Computed values

Calculations on the (1 0 0) tetragonal AlFe3 surface in I4/mmm, tetragonal (film thickness 10.0 Å) with HISS (remark: doubtful: the run may have ended in a false, metastable or unconverged electronic or spin state) yield a magnetic moment of 2.05 μB/atom.
Calculations on the (10-10) rhombohedral PtCoF6 surface in R-3, rhombohedral (film thickness 7.2 Å) with HISS yield a magnetic moment of 0.47 μB/atom.
With DFT-PBEsol, we obtain for the (11-20) hexagonal NiCo2Ir surface in P-6m2, hexagonal (film thickness 7.8 Å) a magnetic moment of 1.17 μB/atom.
Calculations on the (0001) surface of rhombohedral NdOF in R-3m (13.0 Å film) with DFT-r2SCAN (remark: doubtful: the cell isn't fully relaxed) yield a magnetic moment of 1.00 μB/atom.
Calculations on Ba8Ga3FeSe4 in Cm with DFT-PBEsol yield a magnetic moment of 0.13 μB/atom.
With HISS, we obtain for a sheet of YFeF6 in C2/m (1 layer) a magnetic moment of 0.62 μB/atom.
Calculations on orthorhombic AlDyO3 in Pnma, orthorhombic with MS-B86bl yield a magnetic moment of 1.00 μB/atom.
Calculations on the (100) surface of EuIr2Si2 in I4/mmm (4.1 Å film) with DFT-r2SCAN yield a magnetic moment of 1.37 μB/atom.
Calculations on rhombohedral AuNiPd2 in R-3m, rhombohedral with HSE12s yield a magnetic moment of 0.47 μB/atom.
Calculations on monoclinic Ni6Pt6CoFe in Cm, monoclinic with DFT-r2SCAN yield a magnetic moment of 0.81 μB/atom.
With r2SCAN+rVV10, we obtain for monoclinic Pt2NiCo8 in Cm, monoclinic a magnetic moment of 1.50 μB/atom.
Calculations on the (10-10) rhombohedral NiPtFe2 surface in R-3m, rhombohedral (film thickness 5.3 Å) with DFT-HSE06 yield a magnetic moment of 1.87 μB/atom.
Calculations on hexagonal SnFe3Hf2 in P63/mmc, hexagonal with DFT-PBEsol yield a magnetic moment of 0.67 μB/atom.
Calculations on NiPt in I41/amd with DFT (LDA) yield a magnetic moment of 0.45 μB/atom. Experimentally, NiPt (disordered, Fm-3m) has a saturation moment per atom of 0.25 μB (disordered, vibrating sample magnetometer).
With DFT-HSE06, we obtain for a film, in (001) orientation, of Ni2Fe (~9 Å thick, outermost Fe replaced by Co) a magnetic moment of 1.42 μB/atom.
With DFT-HSE06, we obtain for the (11-20) hexagonal Co2La surface in P6/mmm, hexagonal (film thickness 7.8 Å) (remark: doubtful: the cells may be in different spin or electronic states, so their differences needn't come from the stated change) a magnetic moment of 0.91 μB/atom.
Calculations on FeCN2 in P63/mmc with DFT-PBEsol (remark: not the ground state) yield a magnetic moment of 0.93 μB/atom.
Calculations on the (1 0 1) tetragonal Al3AgMn2 surface in P4/mmm, tetragonal (film thickness 10.7 Å) with DFT-r2SCAN yield a magnetic moment of 1.09 μB/atom.
With DFT-PBEsol, we obtain for the (1 0 0) tetragonal Pd2TbGe2 surface in I4/mmm, tetragonal (film thickness 4.2 Å) a magnetic moment of 1.16 μB/atom.
Calculations on the (10-10) hexagonal Ni3MnMg2 surface in P63/mmc, hexagonal (film thickness 8.4 Å) with HISS yield a magnetic moment of 0.93 μB/atom.
Calculations on hexagonal PdGdSb in P63mc, hexagonal with BEEF-vdW yield a magnetic moment of 2.33 μB/atom.
Calculations on a film, in (100) orientation, of CuSrO2 (~9 Å thick, outermost Cu replaced by Ni) with optB88-vdW yield a magnetic moment of 0.07 μB/atom.
With DFT-r2SCAN, we obtain for the (001) surface of Ti6CrGa5 in Immm (6.0 Å film) (remark: doubtful) a magnetic moment of 0.18 μB/atom.
Calculations on the (0 1 0) monoclinic Nb2Fe2O7 surface in C2/m, monoclinic (film thickness 4.0 Å) with DFT-r2SCAN yield a magnetic moment of 0.73 μB/atom.